Crystal	Case	Method	Remark	a-axis length [Å]	Cell parameter along the b axis [Å]	Lattice parameter c [Å]	Formula unit volume Vfu [Å³]	Mean interoctahedral B–X–B bond angle [°]	Maximum deviation of the cell angles from 90° [°]
superlattice of alternating (111) layers of perovskite BaTiO3 and CaTiO3	1 and 1 cation planes in turn, stress-free, space group R3, pseudocubic axes a ≤ b ≤ c	DFT-PBEsol	not checked against measurements	3.922	3.922	3.922	60.30	164.2	0.4